We ran rev-vdW-DF2 with HSE06 band edges on a Ti atom occupying a Mg lattice site in Al<sub>2</sub>MgO<sub>4</sub> spinel (each chemical potential set to the energy per atom of the pure element) (remark: not checked against measurements) and found that its formation energy with the Fermi level at midgap is 0.34 eV and its preferred defect charge q with the electron chemical potential at mid-gap is 2 e.

We ran RPBE on Zn-decorated Σ27 (115)[1-10] STGB in face-centered cubic Cu (1.0 solute atoms/nm²) (remark: the same calculation in r2SCAN missed its lab check; may depend on the cell's size) and found that its impurity segregation energy at its preferred segregation site, relative to its preferred site in bulk copper (negative if bound) is -0.09 eV.